{"formula": "3C-SiC", "case": "Mn on C's site, charge +2, 3 unpaired electrons, Mn relaxed off the site, like an interstitial beside a vacancy, no free-carrier scattering, 1e20 defects/cm³, 300 K, relaxation-time approximation", "xc": "PBEsol (partly with r2SCAN force constants) + T-matrix and Boltzmann transport", "remark": "the same calculation in r2SCAN missed its lab check on dopants that give free carriers; the defect's scattering is probably a little low; leaves out scattering by the defect's spin or reorientation; may not be converged in the phonon mesh; from a small supercell, whose images affect the defect strongly", "phonon frequency at 50% thermal conductivity accumulation [THz]": 1.8, "MFP at the 50% point of the phonon thermal conductivity accumulation function [nm]": 2900}